DFT results

Task: estimate the SCAN result for CaSnS₂ [#123].
Answer: energy of formation -1.42 eV/atom

Task: estimate the WC result for TaNiSi [#187] (remark: doubtful: it includes the strain energy of another functional's geometry).
Answer: energy of formation -0.57 eV/atom

Task: estimate the LDA result for Hg2Mn3S2Te3 [R3m] (remark: not the ground state; doubtful: it includes the strain energy of another functional's geometry).
Answer: energy of formation -0.06 eV/atom

Q: What does PBEsol give for SrTeF₆ [#12]?
A: The energy of formation is -2.77 eV/atom.

Task: estimate the HSE06 result for Zr₂Mo₃N₅ [#187] (remark: doubtful: it includes the strain energy of another functional's geometry).
Answer: energy of formation -0.71 eV/atom

Q: What does LDA give for CsNO2 [Imm2]?
A: The energy of formation is -1.16 eV/atom.
As measured, CsNO2 (Pm-3m) has a formation enthalpy of -369.45 kJ/mol (298.15 K).

Task: estimate the r2SCAN result for Ge₁₁Si₅ [#156].
Answer: energy of formation 0.02 eV/atom

Task: estimate the r2SCAN+rVV10 result for Sc6Sn2O [P-3m1].
Answer: energy of formation -1.20 eV/atom

Task: estimate the LDA result for ZnHg₃S₂Te₂ [#160].
Answer: energy of formation -0.23 eV/atom

Q: What does HSE06 give for Ca₂PtSe [#123] (remark: doubtful: it includes the strain energy of another functional's geometry)?
A: The energy of formation is -1.40 eV/atom.

Task: estimate the r2SCAN result for SrCd₃Ga [#107].
Answer: energy of formation -0.33 eV/atom

Task: estimate the rev-vdW-DF2 result for V₂NbCN₂ [#44] (remark: doubtful: it includes the strain energy of another functional's geometry).
Answer: energy of formation -0.88 eV/atom

Q: What does TPSS give for Al2Ga2NAs3 [Pmm2] (remark: doubtful: it includes the strain energy of another functional's geometry)?
A: The energy of formation is -0.34 eV/atom.

Task: estimate the r2SCAN result for Ti₃Ni [#123].
Answer: energy of formation -0.19 eV/atom

Task: estimate the RPA@r2SCAN result for TiCr₃ [#71].
Answer: energy of formation 0.03 eV/atom

Q: What does r2SCAN give for SnPtS₄ [#74]?
A: The energy of formation is -0.49 eV/atom.

Task: estimate the PET-OMat-S (machine-learned potential) result for IrAl₃ [#164].
Answer: energy of formation -0.31 eV/atom

Task: estimate the MACE-MPA-0+D3(BJ) (machine-learned potential) result for LiC₂N₃ [#63].
Answer: energy of formation -0.18 eV/atom

Task: estimate the r2SCAN result for NaBa₂AgBr₆ [#146].
Answer: energy of formation -2.03 eV/atom

Q: What does r2SCAN give for HfPtPdAu [#119]?
A: The energy of formation is -0.86 eV/atom.

Q: What does SCAN give for Ta₂WCO₂ [#38] (remark: doubtful: it includes the strain energy of another functional's geometry)?
A: The energy of formation is -0.95 eV/atom.

Task: estimate the PBEsol result for SnSi9 [I-4].
Answer: energy of formation 0.04 eV/atom

Q: What does r2SCAN give for HfMnRu₂ [#123]?
A: The energy of formation is -0.49 eV/atom.

Task: estimate the PET-MAD-S 1.6 (machine-learned potential) result for Ta₂Ti₂C₃ [#160].
Answer: energy of formation -0.80 eV/atom

Q: What does vdW-DF2 give for GaAl3As2Bi2 [Cm]?
A: The energy of formation is -0.28 eV/atom.

Q: What does MACE-MPA-0 (machine-learned potential) give for Ni₂ZrGe₂ [#139]?
A: The energy of formation is -0.57 eV/atom.

Q: What does rev-vdW-DF2 give for Ta2W4Mo [R-3m]?
A: The energy of formation is -0.12 eV/atom.

Q: What does PBEsol give for Hf₄C₂SiSn [#187]?
A: The energy of formation is -0.86 eV/atom.

Q: What does HSE06 give for SrCu₂O₃ [#59]?
A: The energy of formation is -1.25 eV/atom.

Task: estimate the r2SCAN result for In₃GaTeS₃ [#6].
Answer: energy of formation -0.59 eV/atom

Q: What does HSE06 give for Na₂PtP₂ [#63] (remark: doubtful: it includes the strain energy of another functional's geometry)?
A: The energy of formation is -0.56 eV/atom.

Task: estimate the GAM result for HfZr₅In₃N₃ [#8].
Answer: energy of formation -0.72 eV/atom